DFT results

According to DFT (r2SCAN), a Zn atom (bonded to 5 O at 1.93 to 2.46 Å) in amorphous gallium-zinc oxide (2:1 Ga:Zn) (sample 7, generated by quenching, no defect introduced) (remark: such values missed their lab check; a learned potential made the glass) has a nuclear quadrupole coupling constant C_Q of ⁶⁷Zn of -14.5 MHz and a quadrupolar asymmetry parameter ηQ of 0.35.
According to HSE06 on r²SCAN geometries, a Zn atom (bonded to 5 O; 3.87 Å from the defect) at an O vacancy (charge 0; the missing O was bonded to 4 Zn; nearest metals Zn at 1.6 Å, Zn at 1.7 Å, Zn at 1.8 Å, Zn at 2.0 Å and Zn at 3.4 Å) in amorphous In-Zn oxide (In:Zn = 1:5) (remark: such values missed their lab check; a learned potential made the glass) has a nuclear quadrupole coupling constant C_Q of ⁶⁷Zn of 12.2 MHz.
At the LAK on r²SCAN geometries level, a Zn atom (bonded to 4 O; 3.56 Å from the defect) at an O vacancy holding two H (charge +2; as one H on metal and a hydroxyl; the missing O was bonded to 1 Ga and 3 Zn; nearest metals Zn at 1.7 Å, Zn at 2.0 Å, Zn at 2.9 Å, Ga at 3.0 Å and Zn at 3.1 Å) in amorphous gallium-zinc oxide (1:2 Ga:Zn) (remark: such values missed their lab check; a learned potential made the glass; includes a lasting rearrangement of the glass; the sign means little, as η is near 1) shows a nuclear quadrupole coupling constant C_Q of ⁶⁷Zn of 18.4 MHz.
According to HSE06 on r²SCAN geometries, a Zn atom (bonded to 4 O; 3.01 Å from the defect) at an O vacancy (charge +2; the missing O was bonded to 1 Ga and 3 Zn; nearest metals Zn at 2.0 Å, Zn at 2.4 Å, Zn at 2.6 Å, Ga at 2.6 Å and Zn at 3.0 Å) in amorphous Ga-Zn oxide (Ga:Zn = 1:5) (remark: such values missed their lab check; a learned potential made the glass) has a nuclear quadrupole coupling constant C_Q of ⁶⁷Zn of -25.2 MHz.
At the DFT (r2SCAN) level, a Zn atom (bonded to 4 O; 3.79 Å from the defect) at an O vacancy holding one H (charge +1; as H on metal; the missing O was bonded to 1 In, 1 Ga and 2 Zn; nearest metals Zn at 1.8 Å, Zn at 1.9 Å, In at 2.2 Å, Ga at 2.3 Å and Zn at 3.4 Å) in amorphous In-Ga-Zn oxide (In:Ga:Zn = 2:1:3) (remark: such values missed their lab check; a learned potential made the glass) shows a nuclear quadrupole coupling constant C_Q of ⁶⁷Zn of 21.0 MHz and a quadrupolar asymmetry parameter ηQ of 0.84.
According to DFT (r2SCAN), a Zn atom (bonded to 5 O; to 4 O without the defect; 2.28 Å from the defect) at an O vacancy (charge +2; the missing O was bonded to 1 In and 3 Zn; nearest metals Zn at 2.2 Å, Zn at 2.2 Å, Zn at 2.3 Å, In at 2.4 Å and Zn at 3.0 Å) in a-InGaZnO (In:Ga:Zn = 1:3:6) (remark: such values missed their lab check; a learned potential made the glass; includes a lasting rearrangement of the glass) has a nuclear quadrupole coupling constant C_Q of ⁶⁷Zn of 13.5 MHz and a quadrupolar asymmetry parameter ηQ of 0.45.
At the HSE06 on r²SCAN geometries level, a Zn atom (bonded to 4 O at 1.93 to 2.09 Å) (the lower in coupling of 2 such) in amorphous In-Zn oxide (In:Zn = 1:2) (defect-free, quenched sample 4) (remark: such values missed their lab check; a learned potential made the glass; the sign means little, as η is near 1) shows a nuclear quadrupole coupling constant C_Q of ⁶⁷Zn of -22.6 MHz.